Simulation summary

r2SCAN run on cubic RuAl (ruthenium aluminide) (Pm-3m), zinc diffusion by exchange with a vacancy, Al-substitutional, in a pair with V_Al, rich limits at Δμi = 0 or zero vacancy formation energy, whichever is reached first, without other compounds (remark: this method missed its lab check; a structure wasn't relaxed in its final electronic state; an upper bound; the vacancy wasn't relaxed in its final electronic state; diffusion in real samples may be far faster) finished: Q with thermal equilibrium vacancies (Ru-rich limit) = 5.56 eV, Q with thermal equilibrium vacancies (Al-rich limit) = 6.98 eV
RPBE on r2SCAN geometries run on cubic TiC (titanium carbide) (Fm-3m), cobalt diffusion by exchange with a vacancy, C-substitutional, in a pair with V_C, rich limits at Δμi = 0 or zero vacancy formation energy, whichever is reached first, without other compounds (remark: the same calculation in r2SCAN missed its lab check; a lower path may be missing; diffusion in real samples may be far faster) finished: Q with thermal equilibrium vacancies (Ti-rich limit) = 1.89 eV, Q with thermal equilibrium vacancies (C-rich limit) = 2.40 eV